Calculated properties

- HfSe2Te2V in P2/m, No. 10, lattice fixed to that of HfZrSe2Te2: PBEsol+DMFT largest lasting magnetic moment of any d shell in the paramagnetic regime 1.543 μ_B, largest instantaneous d-electron local moment 2.258 μ_B, quasiparticle mass enhancement 2.781